We ran PBE on the (010) facet of Ti2CrN3 in Immm (slab thickness = 8.4 Å) and found that its average nearest-neighbor distance is 2.043 Å, its film thickness (nucleus to nucleus) is 6.527 Å and its minimum atomic pair distance r_min is 1.966 Å. We ran PBEsol on the (100) surface of ZrTiGeSi3 in C2 (4.3 Å film) and found that its average nearest-neighbor distance is 2.492 Å, its film thickness (nucleus to nucleus) is 2.422 Å and its minimum atomic pair distance r_min is 2.412 Å. When the (100) facet of Si2CGe in Pmn21 (slab thickness = 6.8 Å) is calculated with PBEsol, the average nearest-neighbor distance is 1.981 Å, the film thickness (nucleus to nucleus) is 6.199 Å and the minimum atomic pair distance r_min is 1.809 Å. We ran PBEsol on the (110) facet of Nb2CN in P4/mmm (slab thickness = 8.8 Å) and found that its average nearest-neighbor distance is 2.148 Å, its film thickness (nucleus to nucleus) is 6.867 Å and its minimum atomic pair distance r_min is 2.078 Å. When the (100) surface of BiTaTe4 in Pmn21 (5.8 Å film) is calculated with PBEsol, the average nearest-neighbor distance is 2.737 Å, the film thickness (nucleus to nucleus) is 4.822 Å and the minimum atomic pair distance r_min is 2.606 Å. We ran PBEsol on the (11-20) surface of SrFCl in P63/mmc (4.1 Å film) and found that its average nearest-neighbor distance is 2.505 Å, its film thickness (nucleus to nucleus) is 2.533 Å and its minimum atomic pair distance r_min is 2.272 Å. We ran PBEsol on the (11-20) facet of CoNiSi4 in R-3m (slab thickness = 3.8 Å) and found that its average nearest-neighbor distance is 2.277 Å, its film thickness (nucleus to nucleus) is 2.055 Å and its minimum atomic pair distance r_min is 2.261 Å. When the (100) facet of RuAsP in Pmn21 (slab thickness = 5.8 Å) is calculated with PBEsol, the average nearest-neighbor distance is 2.300 Å, the film thickness (nucleus to nucleus) is 4.345 Å and the minimum atomic pair distance r_min is 2.246 Å. We ran PBE+D3(BJ) on a two-dimensional structure of ordered InSe0.5S0.5 in P63mc (3-layer stack) and found that its average nearest-neighbor distance is 2.593 Å, its vertical distance between the top and bottom atoms is 21.77 Å and its mean interlayer distance is 8.248 Å. When a two-dimensional structure of CaCdCl4 in C2/m (2-layer stack) is calculated with PBE+D3(BJ), the average nearest-neighbor distance is 2.678 Å, the vertical distance between the top and bottom atoms is 8.720 Å and the mean interlayer distance is 5.827 Å. When the (11-20) facet of C3Si5 in R3m (slab thickness = 4.8 Å) is calculated with PBE, the average nearest-neighbor distance is 1.812 Å, the film thickness (nucleus to nucleus) is 4.553 Å and the minimum atomic pair distance r_min is 1.370 Å. When a two-dimensional structure of HfZrSn2Se8 is calculated with PBE, the average nearest-neighbor distance is 2.705 Å, the vertical distance between the top and bottom atoms is 3.187 Å, the lattice parameter a is 7.587 Å, the b is 13.47 Å, the average distance between Hf and its 6 nearest neighbours is 2.702 Å and the average distance between Sn and its 6 nearest neighbours is 2.747 Å.